Formula	System	Theory	Electronic density of states near the Fermi level (within about 0.2 eV) [states/eV per atom]
Ag	thin (0001)-oriented layer, ~7 Å thick	WC+SOC	0.300